DFT results

According to HSE, LiAg3Cl4 [I-42m] has an E_f of -0.95 eV/atom.
According to PET-OMAD-S (machine-learned potential), the (110) face of ordered Hf₀.₅Ti₀.₅Te₂ [Imma, No. 74] (slab thickness = 11.0 Å) has a γ_surf of 0.43 J m⁻².